Computed values

r²SCAN predicts that δ1-lithium zinc orthophosphate has an elastic constant C$_{44}$ of 38.4 GPa, an elastic constant C$_{55}$ of 38.5 GPa and an elastic constant C$_{66}$ of 23.9 GPa.
r²SCAN predicts that wolframite InTaO4 (P2/c) has an elastic constant C$_{46}$ of -10.9 GPa.